DFT results

| Compound | Symmetry | System | Method | Result |
|---|---|---|---|---|
| SnSi5C6 | Cm | - | HSE06@PBE | theoretical band gap 2.2 eV |
| Hg3S2Se | I-4m2 | on the lattice of Cd3S2Se | PET-OMat-S (machine-learned potential) | shear modulus (Hill average) 15.09 GPa; Young's modulus (Hill average) 41.37 GPa; elastic constant C11 80.51 GPa; elastic constant C12 31.30 GPa; elastic constant C13 48.41 GPa; elastic constant C33 64.31 GPa |